Simulation summary

With transition-state theory on rev-vdW-DF2//r2SCAN+rVV10 (no better than guessing on published processes), we obtain for the initial uptake of HfCl4 after the inhibitor benzenethiol (100 Pa; a layer with a one-molecule gap in each cell wherever it stays) on bare W(110) surface relative to amorphous SiO2 with 4.1 OH nm⁻² (precursor at 10 Pa) (remark: this method missed its lab check on sticking probabilities; first steps on ideal surfaces, not a film's selectivity; one patch of a glass that a learned potential made; the slab has a lower form; this approach missed its lab check on selectivity; uptake on W(110) may be too high) a log10 of the uptake rate ratio of W(110) to SiO2 at 150 °C of 0.1, a log10 of the uptake rate ratio of W(110) to SiO2 at 250 °C of 0.4 and a log10 of the uptake rate ratio of W(110) to SiO2 at 350 °C of 1.0.